monoclinic CoFe4As3Se in No. 8; r²SCAN; net moment: 1.36 μB per atom
orthorhombic Mn-Fe-Os compound MnFeOs3 in No. 63; r²SCAN; shear modulus: 150 GPa; Young's modulus: 379 GPa
cubic magnesium nickel oxide Mg3NiO4 in No. 221; r²SCAN+U; shear modulus: 129 GPa; Young's modulus: 310 GPa
PbThO4 in P2/c; HSE06+D3; net moment: 0.00 μB per atom
rhombohedral barium lead arsenide BaPb2As2 in No. 166; rev-vdW-DF2; exfoliation energy: 25.8 meV/Å²
rhombohedral TaBa2SbO6 in No. 146; r²SCAN; net moment: 0.00 μB per atom
Li2Al2SiAs4 in Pnma; r²SCAN; density: 3.53 g/cm³; energy above competing phases: 49 meV/atom; cohesive energy: 3.47 eV/atom
La2Sc2Si2B in I4/mmm; r²SCAN; net moment: 0.00 μB per atom
tetragonal tantalum tungsten germanide Ta4WGe3 in No. 140, (110) face; r²SCAN; work function: 4.67 eV
triclinic PbLa6O20P4 in No. 2; r²SCAN; electronic permittivity: 3.63; lowest optical vibration at Γ: 21 cm⁻¹; highest vibration at Γ, with the longitudinal shift: 1143 cm⁻¹
monoclinic tin oxide Sn3O4 in No. 14, (100) face; r²SCAN; surface energy: 0.08 J/m²
Ba2Zr5N8 in Cm; r²SCAN; net moment: 0.00 μB per atom
rhombohedral potassium barium copper telluride KBa3CuTe4 in No. 160; r²SCANh; computed band gap: 1.76 eV
orthorhombic ordered Mg0.5Zn0.5O in No. 26; the study of doping limits (r²SCAN, against HSE06's band edges); n-type doping limit below the conduction-band bottom: -1.14 eV; p-type doping limit above the valence-band top: 0.26 eV; lower doping limit: -1.14 eV
orthorhombic Cr2GeN in No. 63; r²SCAN; computed band gap: 0.00 eV
NaAlGeTe4 in I-4; r²SCAN+rVV10; volume: 33.6 Å³ per atom
orthorhombic tantalum molybdenum gallium boride TaMo2Ga2B4 in No. 51, (001) face; r²SCAN; surface energy: 1.38 J/m²
triclinic Sn3CdAg7GdTe4Se8 in No. 1; HSE06; computed band gap: 0.59 eV
hexagonal tantalum molybdenum nitride TaMoN2 in No. 194, (10-11) face; r²SCAN; work function: 4.34 eV
trigonal TlNi2GeO7As in No. 147, (0001) face; r²SCAN+U+rVV10; surface energy: 0.19 J/m²
monoclinic MgLi2SiTe2Se2 in No. 5; r²SCAN+rVV10; volume: 26.3 Å³ per atom
cubic MoCaSrBaO6 in No. 216; r²SCAN; volume: 14.4 Å³ per atom
monoclinic Ta2ScO5N in No. 14; HSE06; energy of formation: -2.88 eV per atom
tetragonal thorium aluminum carbide Th3Al2C in No. 139; r²SCAN; density: 8.47 g/cm³; energy above competing phases: 352 meV/atom; cohesive energy: 5.48 eV/atom; states at Fermi level: 0.85 per eV per atom
Cu2Au2O3 in I41/amd, (213) surface; r²SCAN (remark: may be polar); surface energy: 1.00 J/m²
cubic Cu-Al-Sn compound Cu24Al7Sn in No. 225, Sn as a dilute alloying solute; r²SCAN; heat of solution of the dopant: 0.58 eV; heat of solution of the dopant at saturation: 0.58 eV; change of volume by one atom of the dopant: 7.9 Å³; binding energy of the dopant with a vacancy: 0.25 eV
tetragonal Rh-Ir compound Rh2Ir3 in No. 139; r²SCAN; density: 18.55 g/cm³; energy above competing phases: 11 meV/atom; cohesive energy: 6.47 eV/atom; states at Fermi level: 1.09 per eV per atom
monoclinic TcAg12As3Se16 in No. 8; r²SCAN+rVV10 (remark: the magnetic order is undecided); largest atomic moment: 1.11 μB; magnetisation: 0.03 T; lead of parallel spins over the best other order: -5 meV per magnetic atom
monoclinic AgMo2P3O12 in No. 5; r²SCAN+U; volume: 13.6 Å³ per atom
triclinic bismuth indium iridium oxide Bi12In19IrO48 in No. 2; r²SCANh; energy of formation: -1.49 eV per atom
orthorhombic barium mercury selenide BaHgSe2 in No. 36, (130) face; r²SCAN+rVV10; ionization potential: 4.78 eV
hexagonal Li-Pd-Pb compound LiPd6Pb in No. 194, C_{i}; r²SCAN; binding energy of one added C atom: -0.71 eV; volume that one added C atom takes up: 9.5 Å³; change of the cell's net moment with one C atom added: 0.00 μB